We ran TASK on an O vacancy close to the interface between SiO2 and 4H-SiC(11-20) (1.7 Å into the amorphous SiO2 from interface 2, at a site bonded to 2 Si) (remark: one site in one model; shallow levels aren't counted; the defect moves or rebonds away from this site) and found that its stable charge with the Fermi level at the VBM of 4H-SiC is 2 e and its stable charge with the Fermi level at the CBM of 4H-SiC is 0.00 e.